optPBE-vdW gives SrRaSTe (R3m, no. 160) a softest optical mode frequency at q = 0 (negative if unstable) of 66.01 1/cm.

PET-OMat-S (machine-learned potential) gives CoV₅ (P4/mmm, no. 123) a softest optical mode frequency at q = 0 (negative if unstable) of 94.43 1/cm.

DFT-PBEsol gives Li6InSn (P-6m2) a softest optical mode frequency at q = 0 (negative if unstable) of 45.09 1/cm, a phonon contribution to the basal-plane electrical resistivity at 300 K of 37.81 μΩ·cm, a ρ_ph(300 K) along c of 27.55 μΩ·cm, an electron-phonon mass enhancement parameter λ of 0.717 and an electron mean free path (EMFP) at 300 K of 4.839 nm.

DFT (r2SCAN) gives Sn₃HfO₈ (C222, no. 21) a softest optical mode frequency at q = 0 (negative if unstable) of 105.9 1/cm, a mean κ_lat (T = 300 K) of 18.07 W/(m K) and an isotopically pure lattice thermal conductivity κ_pure at 300 K, averaged over x, y and z of 18.34 W/(m K).

DFT (LDA) predicts that Ti₂SnO (Cmmm, no. 65) has a softest optical mode frequency at q = 0 (negative if unstable) of 96.07 1/cm.

DFT-PBEsol gives ordered Cd₀.₂Zn₀.₈S₀.₆Te₀.₄ (Imm2, no. 44) a softest optical mode frequency at q = 0 (negative if unstable) of 35.78 1/cm.

DFT-PBEsol gives YAl2Ga2N5 (R3m) a softest optical mode frequency at q = 0 (negative if unstable) of 23.58 1/cm, a relative permittivity ε_r (electronic contribution, averaged over directions) of 6.182, a mean long-wavelength refractive index of 2.486 and a Δn (n_e − n_o) of -0.151.

DFT-PBEsol gives ordered Mg₀.₅Cd₀.₂₅Zn₀.₂₅Te (Cm, no. 8) (under uniaxial strain of +0.75% in the [010] direction) a softest optical mode frequency at q = 0 (negative if unstable) of 33.00 1/cm, a relative permittivity ε_r (electronic contribution, averaged over directions) of 7.012 and a mean long-wavelength refractive index of 2.648.

DFT (r2SCAN) gives ordered In₀.₂Ga₀.₂Al₀.₆P (Imm2, no. 44) (ε_biax = -0.5% in the (001) plane) a softest optical mode frequency at q = 0 (negative if unstable) of 67.94 1/cm, a relative permittivity ε_r (electronic contribution, averaged over directions) of 8.119 and a mean long-wavelength refractive index of 2.849.

DFT (r2SCAN) predicts that V₄WZr (F-43m, no. 216) has a softest optical mode frequency at q = 0 (negative if unstable) of 148.9 1/cm.

DFT-PBEsol gives GaIn₆As₃Sb₄ (Cm, no. 8) (at 4 gigapascals) a softest optical mode frequency at q = 0 (negative if unstable) of 23.27 1/cm.

DFT (r2SCAN) gives Al₂BaS₄ (I422, no. 97) a softest optical mode frequency at q = 0 (negative if unstable) of 46.17 1/cm.